DFT results

rev-vdW-DF2 gives the reaction W(CO)5* → W(CO)4* + CO* on Si-terminated tetragonal WSi2(112) a dTS(W-C), breaking bond of 2.99 Å, a magnitude of the TS imaginary frequency with the slab atoms held fixed of 71 cm-1, a net atomic Bader charges summed over the adsorbate in the transition state of -0.78 e and a zero-point energy correction to the forward activation energy of -0.01 eV.